DFT results

Formula, Symmetry, Functional, Result, expt.
ZnNi₂TeO₆, "Pnnm, no. 58", HSE, electronic permittivity 4.07; refractive index 2.02; birefringence 0.074; reflectance below the gap 0.114; electronic polarisability 13.2 Å³ per formula unit, -
LiBiO₂, "P4/nmm, no. 129", HSE, electronic permittivity 6.36; refractive index 2.52; birefringence 0.747; reflectance below the gap 0.187; electronic polarisability 8.40 Å³ per formula unit, -
Ba₂ZrVO₆, "I4/mmm, no. 139", HSE, electronic permittivity 4.96; refractive index 2.23; birefringence 0.063; reflectance below the gap 0.145; electronic polarisability 18.4 Å³ per formula unit, -
ZnInAlSe₄, "I-4, no. 82", HSE, electronic permittivity 6.03; refractive index 2.46; birefringence 0.005; reflectance below the gap 0.178; electronic polarisability 26.7 Å³ per formula unit, -
In₂S₃, "Imm2, no. 44", HSE, electronic permittivity 5.36; refractive index 2.32; birefringence 0.057; reflectance below the gap 0.158; electronic polarisability 18.3 Å³ per formula unit, "In2S3 (I41/amd): electronic permittivity = 6.5; In2S3 (γ, P-3m1): refractive index = 2.84 (300 K, Sb-doped)"
Cs₂LiGaF₆, "P-3m1, no. 164", HSE, electronic permittivity 2.13; refractive index 1.46; birefringence 0.005; reflectance below the gap 0.035; electronic polarisability 11.1 Å³ per formula unit, -
NiPdF₆, "R-3, no. 148", r²SCAN+U and HSE06, electronic permittivity 3.38; ionic permittivity 1.72; refractive index 1.84; birefringence 0.055; reflectance below the gap 0.087; electronic polarisability 9.91 Å³ per formula unit, -
BaCaTiO₄, "P2₁/m, no. 11", HSE, electronic permittivity 3.21; refractive index 1.79; birefringence 0.059; reflectance below the gap 0.081; electronic polarisability 11.9 Å³ per formula unit, -